{"formula": "RbMo6Se7", "sg": "R-3, No. 148", "xc": "r²SCAN", "rigidity modulus [GPa]": 14.2, "Young's modulus E [GPa]": 37.3, "Poisson's ratio": 0.32, "density [g/cc]": 5.99, "bulk modulus (K) [GPa]": 30.3, "A^U": 3.5}
{"formula": "(NH4)2Mg(SO4)2·6H2O", "sg": "P2_1/c, No. 14", "xc": "r²SCAN+rVV10", "E_form [eV/atom]": -1.19}
{"formula": "Ca2ZnSn2", "sg": "C2/m", "xc": "r²SCAN", "mean Bader basin volume V_Bader of Ca [Å^3]": 15.8, "mean Bader basin volume V_Bader of Zn [Å^3]": 21.9, "mean Bader basin volume V_Bader of Sn [Å^3]": 39.4}
{"formula": "Ca4SnTe5", "sg": "I4/mmm, No. 139", "xc": "r²SCAN+rVV10 shifted to the HSE06 gap", "computed energy difference ΔE (absorption onset minus band gap) [eV]": 0.00, "direct-transition absorption onset at α = 10 × 10⁴ cm⁻¹ [eV]": 1.37, "direct optical absorption coefficient α at λ = 589 nm [per μm]": 34, "ideal PCE at 0.5 μm absorber thickness (direct transitions only) [%]": 31.1}
{"formula": "YMg2Al", "sg": "F-43m, No. 216", "xc": "r²SCAN", "ω_p [eV]": 3.43, "square root of the mean-square Fermi velocity [×10⁵ m/s]": 6.58, "ρλ [×10⁻¹⁶ Ω m²]": 28.1}
{"formula": "KV2SbO8", "sg": "Pnma", "xc": "r²SCAN", "E_form [eV/atom]": -2.25}
{"formula": "La2Ni4InAs3", "sg": "P-4m2", "xc": "r²SCAN", "abs(C_Q) for In [MHz]": 315, "In NQR frequency ν_NQR (highest line) [MHz]": 52.5}
{"formula": "Ru2Ir", "sg": "Cm", "xc": "r²SCAN", "lightness (L*)": 87, "a* coordinate in CIELAB color space": -2, "CIELAB b*": -2, "CIE 1976 a,b chroma": 3}
{"formula": "BaAg2U2S7", "sg": "I4/mmm", "xc": "r²SCAN+rVV10", "volume per atom [Å^3/atom]": 23.5}
{"formula": "Sc6RhSb2", "sg": "P-62m", "xc": "r²SCAN", "computed SOC-corrected band gap [eV]": 0.00}
{"formula": "La3PdSn3Ge2", "sg": "P-62m, No. 189", "xc": "r²SCAN", "hyperbolic window width [eV]": 0.00, "average interband contribution to Im(ε) in the 800–2500 nm range": 37}
{"formula": "Rh2In2Sn", "sg": "P-3m1", "xc": "r²SCAN", "E_form [eV/atom]": -0.48}